DFT results

crystal, system, theory, remark, result
silicon monovacancy near the interface of Si₃N₄ with the (001) face of silicon, "5.4 Å into Si from interface 1, 4-fold Si-coordinated site", HSE, one site in one model, "net spin moment, q = +1 1 μ_B; shortest Si-Si distance across the vacancy in charge state +1 2.75 Å; Hirshfeld spin on the main spin-bearing atom, Si, q = +1 0.25 μ_B"
reaction Pt(CH3)2(CO)2* → Pt(CH3)2(CO)* + CO* on Si-terminated PtSi(011) (axes b < a < c) precovered with 3.8 N(CH3)2 per nm², lateral cell area: 1.58 nm², harmonic transition-state theory on rev-vdW-DF2, "this method missed its lab check on clean surfaces' barriers; may be too fast, as any rise to the separated fragments isn't counted", "decadic logarithm of the forward rate coefficient in s⁻¹ at 200 °C 8.7; decadic logarithm of the forward rate coefficient in s⁻¹ at 300 °C 9.6; decadic logarithm of the forward rate coefficient in s⁻¹ at 400 °C 10.2; log10(s_r) at 300 °C, with s_r the reactive sticking coefficient without blocking by the layer -3.9"
GaSb (F-43m) at a substitutional C doping level of 5.5×10²⁰ cm⁻³ (Ga-site dopant fraction x = 3.12%), "periodically arranged neutral impurities, cell dimensions from r2SCAN+rVV10 for the undoped crystal, no spin-orbit interaction", LAK on r2SCAN geometries, not checked against measurements, net magnetisation per impurity atom 0.17 μ_B; spin magnetic moment at the C site 0.02 μ_B; contribution of C's neighbours to the magnetic moment 0.06 μ_B
"(1̄11)-oriented monoclinic HfO₂ with a hydroxylated surface holding 2.3 terminal OH, 2.3 bridged OH and 2.3 H₂O per square nanometre", "F atom (in C5HF6O2; bonded to C; one of 6 alike) of reacted hexafluoroacetylacetone (enol) (split into C5HF6O2 (on Hf) and H (on O)), 0.76 nm⁻² coverage", PBEsol ΔSCF on r2SCAN+rVV10 geometries, "its lab check passed, but had no case like this; other products may be lower", "F 1s core-level binding energy (CLBE, from the surface's pre-adsorption vacuum level, aligned to one measured peak) 693.28 eV"